Calculations on bulk GaSb (F-43m) in which 1.56% of the gallium sites are occupied by germanium (impurity density 2.7×10²⁰ cm⁻³) (periodic array of neutral dopants, at the undoped r2SCAN+rVV10 lattice, site symmetry -43m) with DFT-r2SCAN (remark: not checked against measurements) yield a ⟨d_NN⟩ around Ge of 2.683 angstrom, a deviation of the germanium position from the ideal site of 0.00 angstrom and a mean NN distance d_NN of the replaced atom (undoped host) of 2.643 angstrom.

Calculations on F on O's site next to F on O's site in α-Al2O3 in R-3c (charge -1, spin 1/2, about C1 symmetry, nucleus: O with 3 Al at 1.82 to 1.89 Å, 2.45 Å from the atom with the most spin) with DFT-HSE06 (remark: this charge is never the stable one) yield a smallest-magnitude principal value of the ¹⁷O hyperfine tensor of -71.3 MHz, an oxygen-17 hyperfine interaction tensor eigenvalue with the middle absolute value of -71.5 MHz, a largest-magnitude principal value of the ¹⁷O hyperfine tensor of -89.9 MHz and an A_iso^core(¹⁷O) of 3.62 MHz.

Calculations on an O atom (bonded to 3 Ga; 2.44 Å from the defect) at an O vacancy (charge +2; the missing O was bonded to 3 Ga; nearest metals Ga at 1.4 Å, Ga at 2.0 Å, Ga at 2.3 Å, Ga at 2.7 Å and Ga at 3.3 Å) in amorphous Ga2O3 with DFT-r2SCAN (remark: such values missed their lab check; a learned potential made the glass) yield an oxygen-17 quadrupolar coupling C_Q of 6.24 MHz and an asymmetry parameter of the nuclear quadrupole interaction of 0.17.

With DFT-r2SCAN, we obtain for an O atom (bonded to 3 In and 2 Zn; 2.71 Å from the defect) at an O vacancy (charge 0; the missing O was bonded to 1 In and 3 Zn; nearest metals In at 1.4 Å, Zn at 1.9 Å, Zn at 2.0 Å, Zn at 2.2 Å and Zn at 3.2 Å) in a-In–Ga–Zn–O with cation ratio In:Ga:Zn = 2:1:3 (remark: not checked against measurements; a learned potential made the glass; with the core hole its sign may differ) an O 1s BE shift (initial state only) vs. mean O BE of the defect-free film of -0.08 eV and an initial-state chemical shift of the O 1s XPS binding energy from the same atom's defect-free value of 0.32 eV.

Calculations on an F atom (bonded to C of the surface) of reacted XeF2 (split into Xe (with no bond to the surface), CH3F (with CH3 from the slab, with no bond to the surface) and F (on Si)) on Si(111), with one CH3 on each top Si atom (coverage 0.87 per nm²) with HSE06 ΔSCF on r2SCAN+rVV10 geometries (remark: its lab check passed, but had no case like this; other products may be lower) yield a F 1s binding energy (referenced to the vacuum level of the adsorbate-free surface, calibrated to one measured line) of 691.31 eV.

Calculations on a-In-Ga-Zn-O (In:Ga:Zn = 10:1:1) containing an H_i defect (mean over sites) with DD-PBE0 + transition-state theory with r2SCAN prefactors (remark: a learned potential made the glass; not checked against measurements; in r2SCAN it would probably ionise first at some sites) yield a log10 rate constant (s⁻¹) at 100 °C for M–H → M′–H transfer over the lowest barrier, q = -1 of 1.4.

Calculations on an ordered monolayer of the carboxylic acid C7H6O2 (R-COOH → RCOO* + H*, R = phenyl, H* on a surface anion) on bare GaN(10-10) (3.04 molecules per nm², 1 per cell) with optB88-vdW on rev-vdW-DF2 geometries (remark: this kind of calculation missed its lab check; such changes were mostly too negative) yield a vacuum level shift ΔE_vac on coating, excluding band bending of -1.42 eV.

Calculations on a substitutional Ni dopant (Ni_C) in cubic diamond (carbon) (charge 0, spin 1, about C3v symmetry, nucleus: C with 4 C at 1.52 to 1.55 Å, 2.47 Å from the atom with the most spin, mean of 3 alike) with r2SCAN on HSE06 geometries (remark: in a test radical the isotropic part was over 25% off the all-electron value) yield an A_iso(¹³C) of -6.36 MHz and a ¹³C anisotropic hyperfine parameter b (A∥ = a + 2b) of 0.63 MHz.